Compound	Space group	System	Method	Remark	Result
bare tungsten(110)	-	inhibitor layer of methanethiol (bound by MeSH → CH3S* + ½ H2), A = 1.48 nm², θ = 0.7 molecules nm⁻²	r²SCAN+rVV10	its electronic state is in doubt	van der Waals footprint of the molecules as a fraction of the surface area 0.09; diameter of the largest gap in the layer 10.8 Å; average adsorbate height above the surface (to the top atom of each molecule) 4.1 Å
amorphous multicomponent oxide with In, Ga and Zn cations in a mole ratio of 1:1:4	-	O atom (bonded to 1 Ga and 3 Zn; 3.62 Å from the defect) at interstitial H (charge +1; as a hydroxyl; nearest metals Zn at 2.3 Å, Zn at 2.4 Å, Zn at 2.4 Å, In at 2.5 Å and Zn at 2.6 Å)	LAK on r²SCAN geometries	such values missed their lab check; a learned potential made the glass; includes a lasting rearrangement of the glass	¹⁷O quadrupolar coupling constant C_Q -1.58 MHz
BF3 adsorbed on bare Cu2O(111)	-	coverage 0.81 per nm², intact	r²SCAN+rVV10	-	substrate deformation energy E_def,sub 0.54 eV; distortion energy of the adsorbate, E_dist,ads 1.95 eV; adsorbate-slab interaction energy, excluding deformation energies -3.82 eV; adsorption energy contribution from nonlocal vdW correlation -0.21 eV; ΔZPVE upon adsorption 0.02 eV; highest harmonic wavenumber of the adsorbate 1254 cm⁻¹
polar orthorhombic (Pca21) HfO2 with Lu on 12.5% of the cation sites and Nb on 12.5% of the cation sites	-	stress-free, one quasi-random Hf24Lu4Nb4O64 cell, uniform polarization reversal with oxygen crossing the cation planes, through Pbcm	PBEsol	not checked against measurements	barrier height for polarization switching 150.3 meV per formula unit; ΔE between final and initial polarization states, E_final − E_initial, with dopants kept on their original sites 0.4 meV per formula unit; switched charge density along c divided by two (P_s) 67.0 μC/cm²
transfer of the CH3C(O)CHC(CH2)O ligand from adsorbed Mo(CH3C(O)CHC(CH2)O) to the Mo(321) surface, giving Mo* and CH3C(O)CHC(CH2)O*	-	-	rev-vdW-DF2	this method missed its lab check	E_a from the adsorbed reactant 0.84 eV
cubic Y2O3	Ia-3, cubic	H interstitial defect adjacent to an O-site vacancy, charge -1, atom: O with 4 Y at 2.21 to 2.29 Å, 2.5 Å from the defect	PBEsol ΔSCF on r²SCAN geometries	such values missed their lab check	O 1s core-level binding energy shift from the defect-free crystal -0.34 eV
a-TiO2 with a surface OH coverage of 4.1 per nm²	-	reaction Ru(tmm)(CO)3 → Ru(tmm)(CO)2* + CO (Ru(tmm)(CO)3 = tricarbonyl(trimethylenemethane)ruthenium) at a full inhibitor layer of butanethiol (bound by BuSH + OH* → C4H9S* + H2O; 2.7 per nm²), less one molecule per cell,, 10 Pa gas pressure, 1.46 nm² cell	transition-state theory on rev-vdW-DF2//r²SCAN+rVV10	not checked against measurements; from a constrained structure, not a true saddle; one patch of a glass that a learned potential made; with estimated vibrations	log10 of the first-order rate constant for reaction of the adsorbed species, in s⁻¹, at 250 °C -4.3
(110)-oriented silicon in which every top surface atom carries one H atom	-	etch step (*Si)(*SiH)2Si(OH) + H2O(g) + H2O(g) → (*SiH)2Si(OH)2 + *SiH + H2O(g) (H2O breaking the Si-Si back bond, with a second H2O as the proton's relay), lateral cell size: 1.25 nm²	r²SCAN+rVV10	its k-points omit Γ, so the gap may be too wide	calculated E_gap (thin slab, incl. surface states, before reaction) 2.07 eV; calculated E_g (thin slab with surface states, after the step, any gaseous product desorbed) 2.11 eV
monoclinic HfO2	-	O-site vacancy, most stable geometry for each charge state	HSE06	not checked against measurements	Ω_rel at q = 0 -1.3 Å^3; strain derivative of the formation energy in charge state 0 under tensile biaxial strain in the (001) plane 6 meV/%; formation energy change per unit tensile strain under [100] uniaxial stress, defect charge 0 2 meV/%
gas-phase dissociative electron attachment e⁻ + SnMe3(OPh) → SnMe3⁻ + OPh	-	-	B2GP-PLYP-D3(BJ)//ωB97X-D3(BJ)	not checked against measurements; spin-contaminated	thermochemical threshold E_th(0 K) 1.61 eV
PtS2/CuInP2S6 heterostructure (monolayer on polar monolayer)	-	PtS2(√3×√3)/polar layer(1×1), interlayer twist 30°, polar layer strained to commensurability, its Cu-free face at the interface, its dipole away from the interface	r²SCAN+rVV10	not checked against measurements	valence band offset (PtS2 VBM minus polar-layer VBM) 0.128 eV; E_VBM(PtS2) − E_vac(below the polar layer) -5.904 eV; conduction band offset of PtS2 relative to the polar layer 0.000 eV; E_CB of PtS2 on the vacuum scale (zero in the vacuum beneath the polar layer) -3.969 eV
bare ruthenium(0001)	-	tetrakis(dimethylamido)hafnium adsorbed on a full inhibitor layer of benzenethiol (bound by PhSH → C6H5* + S* + ½ H2; 1.9 per nm²), 1.57 nm² periodic slab model	transition-state theory on rev-vdW-DF2//r²SCAN+rVV10	not checked against measurements; with estimated vibrations	molecular desorption activation energy from the local Arrhenius slope at 250 °C 0.63 eV; log10(k_des/s⁻¹) for molecular desorption at 150 °C 11.5; log10(k_des/s⁻¹) for molecular desorption at 250 °C 13.0